[r²SCAN] Ca2Mn4PbGe3 (Amm2) (remark: doubtful): Voigt–Reuss–Hill shear modulus = 32.84 GPa, aggregate Young's modulus Y (VRH) = 83.11 GPa, polycrystalline Poisson's ratio ν (Hill average) = 0.265, longitudinal wave speed c_L in a polycrystal = 4.229 km/s, polycrystalline shear wave velocity = 2.390 km/s, θ_D^el = 287.1 K
[PET-OMat-S (machine-learned potential)] MgCu2SnSSe3 (Cm): Voigt–Reuss–Hill shear modulus = 21.09 GPa, aggregate Young's modulus Y (VRH) = 56.14 GPa, polycrystalline Poisson's ratio ν (Hill average) = 0.331, longitudinal wave speed c_L in a polycrystal = 4.204 km/s, polycrystalline shear wave velocity = 2.114 km/s, θ_D^el = 245.7 K
[PET-OMat-S (machine-learned potential)] Mg2CoZn2Cu (C2/m): Voigt–Reuss–Hill shear modulus = 44.22 GPa, aggregate Young's modulus Y (VRH) = 113.2 GPa, maximum phonon frequency at Γ (simulation cell) = 302.6 cm-1, alloy formation enthalpy from the R-3m parent compounds Mg2CoZn3 and Mg2CoCu3 = -19.59 meV per atom, polycrystalline Poisson's ratio ν (Hill average) = 0.280, longitudinal wave speed c_L in a polycrystal = 5.078 km/s
[MACE-MPA-0 (machine-learned potential)] Cd4Zn2SeS3Te2 (C2): Voigt–Reuss–Hill shear modulus = 16.11 GPa, aggregate Young's modulus Y (VRH) = 43.19 GPa, maximum phonon frequency at Γ (simulation cell) = 257.3 cm-1, alloy formation enthalpy from the Imm2 parent compounds Cd2ZnS2Te and Cd2ZnSe2Te = 2.149 meV per atom, polycrystalline Poisson's ratio ν (Hill average) = 0.341, longitudinal wave speed c_L in a polycrystal = 3.651 km/s